Formula, Space group, System, Functional, Remark, Result
tetragonal RuIn3, "P4_2/mnm, tetragonal", -, N12, doubtful: the gap is so narrow that the bands may be inverted, hole mass (harmonic mean over directions) 0.284 m_e
rhombohedral MgAl2PbO6, "R3, rhombohedral", -, optPBE-vdW, -, hole mass (harmonic mean over directions) 1.767 m_e; shear modulus (Hill average) 94.67 GPa; Young's modulus (Hill average) 238.2 GPa; elastic constant C11 332.6 GPa; elastic constant C12 126.8 GPa
rhombohedral MgIn2CdCl6, "R3, rhombohedral", -, PBEsol, -, hole mass (harmonic mean over directions) 1.541 m_e; shear modulus (Hill average) 5.31 GPa; Young's modulus (Hill average) 15.05 GPa; elastic constant C11 49.73 GPa; elastic constant C12 38.54 GPa
monoclinic C3IN, "P2_1/m, monoclinic", at 3 GPa, GLLB-SC, doubtful, hole mass (harmonic mean over directions) 3.284 m_e
CaZnO2, Pmmn, "+2.4% biaxial strain in the (001) plane, other dimensions held", PBEsol, doubtful, hole mass (harmonic mean over directions) 0.857 m_e
ScHfNO2, I212121, "+2% biaxial strain in the (001) plane, other dimensions held", r2SCAN, -, "hole mass (harmonic mean over directions) 0.976 m_e; energy relative to the unstrained cell 14.96 meV/atom; mean in-plane stress, positive in tension 9.849 GPa"
CaTiBr5, C2/c, -, r2SCAN+D3(BJ), doubtful, hole mass (harmonic mean over directions) 4.583 m_e
orthorhombic CClN, "Pmmn, orthorhombic", at 1.5 GPa, rVV10, doubtful, hole mass (harmonic mean over directions) 2.397 m_e
tetragonal In2Sc3Ga2N7, "I4mm, tetragonal", -, r2SCAN, -, hole mass (harmonic mean over directions) 0.657 m_e
C6Cl2N2S4, P21/c, at 4 GPa, r2SCAN+D3(BJ), doubtful, hole mass (harmonic mean over directions) 1.512 m_e
orthorhombic C4H5NO3, "P2_12_12_1, orthorhombic", -, rVV10, doubtful, hole mass (harmonic mean over directions) 7.508 m_e
tetragonal CsRbH2Cl4, "I422, tetragonal", at 0.5 GPa, r2SCAN, doubtful, hole mass (harmonic mean over directions) 1.457 m_e